DFT results

- amorphous ternary oxide containing gallium and zinc in a mole ratio of 1 to 5, nearest metal to an H on metal at an O vacancy holding two H (charge +2): HSE06 ΔSCF on r²SCAN geometries (remark: not checked against measurements; a learned potential made the glass; some sites include a lasting rearrangement of the glass) 1σ spread of the Ga 2p core-level binding-energy shift over 4 sites where that atom is Ga 0.15 eV